Calculated properties

- CH2CHCHC/Ir(211): optB88-vdW//rev-vdW-DF2 (remark: the same calculation in rev-vdW-DF2 missed its lab check) E_form using CH4 gas and H2 gas as references 2.74 eV
- Al(N(CH3)2)2Cp/CoAl(110) (Al/Co termination): r2SCAN+rVV10//rev-vdW-DF2 (remark: the same calculation in rev-vdW-DF2 missed its lab check; the program warned about an electronic state; the slab's lower magnetic state isn't used) formation energy E_f with respect to Al(N(CH3)2)2Cp(g) -3.97 eV, formation energy (reference phases: Al(s), CH4(g), NH3(g), H2(g)) 6.48 eV
- SiH2OH/Mo(110): rev-vdW-DF2 (remark: this method missed its lab check; some starts fell apart, so it may be short-lived) formation energy E_f with respect to gaseous H2O, SiH4 and H2 -2.87 eV
- CHCH2CH2C/Ru(0001): RPBE//rev-vdW-DF2 (remark: the same calculation in rev-vdW-DF2 missed its lab check) E_form using CH4 gas and H2 gas as references 4.14 eV